Computed values

With PBEsol ΔSCF on r²SCAN+rVV10 geometries, we obtain for a surface Al atom (bonded to H and 3 N; 0.1 Å above the adsorbate-free surface's top heavy atom; one of 2 alike) beside reacted Si2H6 (split into H4Si2 (on N) and 2 × H (on Al)) on clean (10-10) surface of AlN (surface coverage 1.08 nm⁻²) (remark: its lab check passed, but had no case like this; its calibration, in a metal, may not carry over; other products may be lower) an Al 2p3/2 BE (vs. E_vac of the adsorbate-free surface, one-point calibration to experiment) of 77.81 eV.